a-Ta–Zr–La–O (16.7 at.% Ta, 12.1 at.% Zr, 2.2 at.% La and 69.1 at.% O) was studied in r2SCAN (remark: a learned potential made the glass), where its static dielectric constant equals 20.771.
Within r2SCAN, a-SiTeSe (atomic ratio Si:Te:Se = 32:63:5) (remark: a learned potential made the glass) is found to have a static dielectric constant of 12.045.